Computed values

When Ga3In3Se2STe3 in P1 is calculated with HISS (remark: doubtful: it includes the strain energy of another functional's geometry), the energy of mixing from InGaSeTe and InGaSTe in the Cm structure is -0.135 meV/atom. We ran GGA-PBEsol on AuCuCa2N in P4/mmm and found that its lowest optical phonon at the zone centre (negative if imaginary) is 45.16 cm⁻¹, its resistivity from phonons at 300 K (in the basal plane) is 26.80 μΩ cm, its resistivity from phonons at 300 K (along c) is 8.421 μΩ cm, its electron-phonon coupling constant λ is 0.275 and its electrons' mean free path at 300 K is 9.954 nm. We ran GGA-PBEsol on Ca2PbS3 in P-3m1 and found that its mean electronic relative permittivity is 6.807, its mean lattice thermal conductivity at 300 K is 2.923 W/(m K), its lattice thermal conductivity across the c axis at 300 K is 3.234 W/(m K), its lattice thermal conductivity along the c axis at 300 K is 2.302 W/(m K), its mean lattice thermal conductivity at 300 K with a single isotope of each element is 2.943 W/(m K) and its long-wavelength refractive index (mean over directions) is 2.609. When ReVP2 in P-3m1 is calculated with r2SCAN-L, the formation energy is -0.49 eV per atom.